DFT results

Calculations on the aqueous conversion of [Cu(CN)2(H2O)2]⁻ (roughly seesaw, singlet, ligand bound by 2 C) to [Cu(CN)2]⁻ (linear, singlet, ligand bound by 2 C) (balanced by liquid water; ligand, in any protonation state: cyanide) with r²SCAN-D4/SMD//B3LYP-D4 with no outer waters (remark: not checked against measurements) yield a standard Gibbs energy change at 25 °C of -7.0 kJ/mol.

Calculations on the reaction Ru(acac)3* + H* → Ru(acac)2* + Hacac* on Al-terminated RuAl(100) (Hacac: acetylacetone (enol), acac: acetylacetonate) with RPBE//rev-vdW-DF2 (remark: this method puts whole depositions too far uphill) yield a reaction energy (each species adsorbed separately) of -3.81 eV.

With ωB97X-D3(BJ), we obtain for gaseous SnMe2⁻ (doublet, anion of: dimethyltin) a Hirshfeld charge on the Sn atom of -0.33 e, a Hirshfeld charge on each methyl ligand of -0.33 e, a Hirshfeld spin population on the Sn atom of 0.87 and a Hirshfeld spin population on each methyl ligand of 0.07.

Calculations on ZrO2 (polar orthorhombic Pca2₁) doped with Pb on 3.12% of the cation sublattice and charge-balanced by vacancies on 1.56% of O sites (unstressed, disorder represented by a single Zr31PbO63 quasirandom cell) with r2SCAN meta-GGA (remark: not checked against measurements) yield a lattice constant a of 5.302 Å, a lattice constant b of 5.069 Å and a lattice constant c of 5.116 Å.

Calculations on the reaction RuO4 → RuO3* + O* at a full inhibitor layer of trimethoxy(propyl)silane (bound by Si(nPr)(OMe)3 → SiC6H15O3* + ½ H2; 1.9 per nm²) on bare Ru(0001) (1.57 nm² cell, gas at 10 Pa) with transition-state theory on optB88-vdW//r²SCAN+rVV10 (remark: not checked against measurements; a structure isn't fully relaxed; from a constrained structure, not a true saddle; its electronic state is in doubt; with estimated vibrations) yield a log10 of the reverse rate constant in s⁻¹ (250 °C) of 12.4 and a log10 of the reaction probability per collision (250 °C) of 0.0.

Calculations on the reaction MoF6 → MoF5* + F* on Cu2O(100) with 5.6 bridging OH per nm² (a model of copper's native oxide) (1.43 nm² cell, gas at 10 Pa) with transition-state theory on optB88-vdW//r²SCAN+rVV10 (remark: r2SCAN+rVV10 missed its lab check on sticking probabilities; a spin crossing wasn't calculated; a structure isn't fully relaxed; an electron probably moves on adsorption; the adsorbed molecule is an ion; with estimated vibrations) yield a log10 of the rate constant of the reaction from the adsorbed state in s⁻¹ (250 °C) of 3.0.

With RPBE on r²SCAN geometries, we obtain for Al in solid solution in MoSi2 [I4/mmm, tetragonal] (rich conditions defined by equilibrium with the elemental solids or by vacancy formation energies falling to zero, other intermetallic or compound phases disregarded) (remark: the same calculation in r2SCAN missed its lab check; may not be converged with the cell's size; this route is in doubt) an equilibrium activation energy of diffusion by Si vacancies, from its most stable site (Mo-rich) of 2.13 eV and an equilibrium activation energy of diffusion by Si vacancies, from its most stable site (Si-rich) of 2.82 eV.

With r²SCAN+rVV10, we obtain for the antipolar Pbca phase of Hf0.5Zr0.5O2 with Y substituted on 6.25% of the cation sites and 1.56% of the O sites vacant for charge compensation (+2% biaxial strain relative to the polar phase's (001) plane, lowest-energy orientation for this phase, one Hf15Zr15Y2O63 SQS cell) (remark: not checked against measurements) a shortest edge of the pseudocubic cell of 4.954 Å, a middle edge of the pseudocubic cell of 5.156 Å and a longest edge of the pseudocubic cell of 5.368 Å.

With HSE06 hybrid DFT, we obtain for P on Si's site next to a vacancy of Si in zinc-blende SiGe [F-43m] (an ordered alloy, charge 0, spin 1/2, about C1 symmetry, nucleus: Si with 4 Ge at 2.40 to 2.41 Å, 2.41 Å from the atom with the most spin) (remark: the ground state is unsure; the isotropic part lacks core polarization) a principal ²⁹Si hyperfine value (smallest in size) of -11.0 MHz, a principal ²⁹Si hyperfine value (middle in size) of -13.1 MHz and a principal ²⁹Si hyperfine value (largest in size) of -26.5 MHz.

With HSE06 on r²SCAN geometries, we obtain for a Ga atom (bonded to 4 O; 2.77 Å from the defect) at an O vacancy (charge +2; the missing O was bonded to 1 In and 2 Ga; nearest metals In at 2.2 Å, Ga at 2.7 Å, Ga at 2.8 Å, In at 3.3 Å and Ga at 3.5 Å) in amorphous 1:4:1 indium-gallium-zinc oxide (remark: such values missed their lab check; a learned potential made the glass) a quadrupole coupling C_Q of ⁷¹Ga of 44.4 MHz.

With HSE06 ΔSCF, we obtain for the mean line of the regular Zr atoms inside the amorphous ZrO2 in a stack of film of ZrO2 on SiO2-covered Si(001) (remark: one small model of the interface) a difference of the Zr 3d binding energy from that of gaseous ZrF4 (the solid's counted from the valence band maximum of Si, and the gas's from the vacuum level) of -8.75 eV.

With DFT-LDA, we obtain for wurtzite Al0.67Sc0.33N with Zn on 6.25% of the cation sites and compensating vacancies on 2.08% of the N sites (zero external stress, single Al29Sc16Zn3N47 SQS cell, concerted ferroelectric switching via layered hexagonal geometry) (remark: not checked against measurements) a switching barrier of 56.9 meV per formula unit and an energy of the reversed state relative to the start, with the dopants left in place of 22.2 meV per formula unit.

Calculations on a Zn atom (bonded to 4 O at 1.93 to 2.11 Å) (the higher in coupling of 2 such) in amorphous 1:1:2 indium-gallium-zinc oxide (sample 4, generated by quenching, no defect introduced) with HSE06 on r²SCAN geometries (remark: such values missed their lab check; a learned potential made the glass; the sign means little, as η is near 1) yield a quadrupole coupling C_Q of ⁶⁷Zn of 18.8 MHz.

Calculations on Zr(NMe2)4 adsorbed on amorphous InGaZnO4 with 6.9 OH per nm² (not dissociated, surface concentration 0.86E14 cm-2) with r²SCAN+rVV10 (remark: one small patch, and a learned potential made the glass; the surface is metastable, as it has a lower form; at best metastable, as a reacted form is lower in r2SCAN+rVV10) yield a deformation energy of the surface of 1.44 eV, a deformation energy of the adsorbate of 1.09 eV, an interaction energy of the deformed adsorbate and surface of -5.25 eV and a nonlocal dispersion term of the adsorption energy of -0.96 eV.

Calculations on the Na–Sb pair (neutral atoms, isolated) (head-on approach along the lowest potential curve found, at the stated c.m. energy) with scalar-relativistic MP2 (remark: not checked against measurements) yield a distance of closest approach (at 1 eV) of 2.152 Å, a distance of closest approach (at 3 eV) of 1.953 Å, a distance of closest approach (at 10 eV) of 1.603 Å, a distance of closest approach (at 30 eV) of 1.282 Å, a distance of closest approach (at 100 eV) of 0.996 Å and a distance of closest approach (at 300 eV) of 0.756 Å.

With r2SCAN meta-GGA, we obtain for an O atom (bonded to 3 In and 1 Zn; 3.35 Å from the defect) at an O vacancy holding two H (charge 0; as two H on metals; the missing O was bonded to 3 In; nearest metals In at 2.0 Å, In at 2.1 Å, In at 2.3 Å, In at 2.8 Å and In at 3.3 Å) in a-In-Zn-O (cation ratio In:Zn = 5:1) (remark: not checked against measurements; a learned potential made the glass; with the core hole its sign may differ) an initial-state O 1s binding-energy shift (relative to its element's mean in the defect-free film) of -0.49 eV and an initial-state O 1s binding-energy shift (relative to the same atom without the defect) of 0.01 eV.

With PBE0-D3(BJ)//ωB97X-D3(BJ), we obtain for the gas-phase dissociation TiClBr2 → TiBr2 + Cl (remark: not checked against measurements) a bond dissociation energy at 0 K of 4.41 eV.

With transition-state theory on HSE06-D3(BJ)//r²SCAN+rVV10, we obtain for the reaction BCl3 → BCl2* + Cl* on Si(100) (2×1) reconstructed surface with every dimer atom capped by one H (1.18 nm² supercell, gas pressure 10 Pa) (remark: r2SCAN+rVV10 missed its lab check on sticking probabilities; with estimated vibrations) a log10 of the net rate per site in s⁻¹, ignoring competing reactions (150 °C) of -18.3, a log10 of the net rate per site in s⁻¹, ignoring competing reactions (250 °C) of -14.8, a log10 of the net rate per site in s⁻¹, ignoring competing reactions (350 °C) of -12.3 and a log10 of the net rate per site in s⁻¹, ignoring competing reactions (450 °C) of -11.1.

Calculations on the dissociation of adsorbed N2H4 into adsorbed NH2NH and H on the N/Ti-terminated TiN(100) surface with r²SCAN+rVV10//rev-vdW-DF2 (remark: not checked against measurements) yield a reaction energy (each species adsorbed separately) of 0.16 eV.

Calculations on the hcp Ru(0001) / Hf-terminated CuAl2-type Hf2Si(110) junction (bottom-to-top order, 4:1 surface-cell match, maximum strain 2.3%, 27° twist between close-packed rows of successive crystals) with PBEsol + Landauer transport (remark: the same calculation in r2SCAN missed its lab check on sharp joins of pure metals; an idealized interface) yield a specific resistance of 4.93 fΩ m², a mean electron reflection probability (incident from the lower Ru) of 91.4 %, a mean electron reflection probability (incident from the upper Hf2Si) of 51.7 % and a Landauer conductance per area of 0.1453 ×10¹⁵ S/m².

With r²SCAN with semicore states, we obtain for an O atom (bonded to 1 In and 3 Zn at 1.95 to 2.08 Å) in a-In-Zn-O (cation ratio In:Zn = 1:1) (sample 2, generated by quenching, no defect introduced) (remark: such values missed their lab check; a learned potential made the glass) a quadrupole coupling C_Q of ¹⁷O of -3.19 MHz.

Calculations on atomic N adsorbed on bare In0.5Ga0.5As(110) (coverage 0.69 per nm²) with r²SCAN+rVV10 (remark: the alloy is an ordered stand-in; a bond of the surface opens) yield a net Bader charge on the adsorbate of -1.46 e, a vacuum level shift on adsorption of -0.03 eV and a magnitude of the adsorbate's Hirshfeld spin moment of 0.19 μB.

With rev-vdW-DF2, we obtain for the band of the antisymmetric N-H stretch of NH2 bonded to Hf and Si (one mode per cell) at the reacting site after the step N-H* + HfCl4 → N-HfCl3* + HCl on NH2-terminated α-cristobalite SiO2(101) (4.9 NH2/nm²) (1.6 nm² per periodic cell) (remark: such values missed their lab check in r2SCAN+rVV10; one of several forms of this termination; the product may have lower forms) a harmonic wavenumber of 3371 cm-1.

Calculations on aqueous [Ce(HPO4)(H2O)8]⁺ (tricapped trigonal prismatic, doublet, ligand bound by 1 phosphoryl O, protonated at phosphoryl O; ligand, in any protonation state: phosphate) with B3LYP-D4/C-PCM with 12 explicit outer waters yield a mean bond length from Ce to the ligand's phosphoryl O of 2.356 Å, a mean bond length from Ce to water of 2.657 Å, a number of hydrogen bonds donated to the outer waters of 13 and a number of hydrogen bonds accepted from the outer waters of 9.

Calculations on a W(110)/m-Hf0.5Zr0.5O2(001) (P21/c)/W(110) capacitor under short-circuit boundary conditions (8 cation planes thick, ordered alloy, clamped to the polar phase's lattice, twofold axis a along the polar phase's long axis, bcc W strained to fit the film, abrupt single-domain model) with PBEsol with a finer k-mesh on r²SCAN+rVV10 geometries (remark: the same calculation in HSE06 missed its lab check) yield an electron barrier (mean of both interfaces) of 0.85 eV and a hole barrier (mean of both interfaces) of 2.92 eV.

With HSE06-D3(BJ)//r²SCAN+rVV10, we obtain for MoCl5 adsorbed on a full inhibitor layer of butylphosphonic acid (bound by BuPO3H2 + OH* → PC4H10O3* + H2O; 3.4 per nm²), less one molecule per cell, on a-TiO2 slab with 4.1 surface OH per nm² (in-plane cell area 1.46 nm²) (remark: not checked against measurements; one patch of a glass that a learned potential made; the reference layer relaxed to a lower form) a molecular adsorption energy (negative if bound) of -1.31 eV.

Calculations on CH4 adsorbed on W(110) with r²SCAN+rVV10//rev-vdW-DF2 (remark: the same calculation in rev-vdW-DF2 missed its lab check on binding energies) yield a harmonic free energy of adsorption at 10 Pa (200 °C) of 0.62 eV, a harmonic free energy of adsorption at 10 Pa (300 °C) of 0.77 eV and a harmonic free energy of adsorption at 10 Pa (400 °C) of 0.91 eV.

Calculations on MoO2Cl2 adsorbed on a full inhibitor layer of butanethiol (bound by BuSH + OH* → C4H9S* + H2O; 3.3 per nm²) on a-HfO2 slab with 6.7 surface OH per nm² (in-plane cell area 1.19 nm²) with HSE06-D3(BJ)//r²SCAN+rVV10 (remark: not checked against measurements; includes a rearrangement of the surface; one patch of a glass that a learned potential made) yield a molecular adsorption energy (negative if bound) of -1.39 eV.

Calculations on an O vacancy near the interface of amorphous HfO2 on amorphous InGa3Zn2O8 (6.3 Å into the amorphous InGa3Zn2O8 from interface 2, at a site bonded to 3 Ga + 1 Zn) with r2SCAN meta-GGA (remark: one site in one model; a metastable level in HSE06; the glass itself may hold the carrier; the same calculation in HSE06 missed its lab check) yield a transition level above valence band of amorphous InGa3Zn2O8 (+1/0) of 0.82 eV.

Calculations on the reaction AlI2* → AlI* + I* on Al/Ir-terminated IrAl(110) with RPBE//rev-vdW-DF2 (remark: DFT didn't follow the whole path) yield an activation barrier from the adsorbed reactant of 0.18 eV.

Calculations on the gas-phase diatomic LaS dissociating to La + S with PBE0-D3(BJ)//ωB97X-D3(BJ) (remark: not checked against measurements; includes a large, rough spin-orbit shift; an atom's spin-orbit lowering may be too small) yield a bond dissociation energy at 0 K of 5.77 eV.

Calculations on an O atom (bonded to 2 Hf at 1.96 to 2.03 Å with an angle of 112°; 4.9 Å into the amorphous HfO2 from the electrode's outer plane) in a stack of amorphous HfO2 between Ru(0001) electrodes with PBEsol ΔSCF on r²SCAN geometries (remark: atoms' shifts narrowly missed their lab check; one small model of the interface; the stack has a lower, rebuilt form; the oxide's binding energies are probably too high) yield a core-level O 1s binding energy (from the Fermi level, calibrated to one measured line) of 529.57 eV.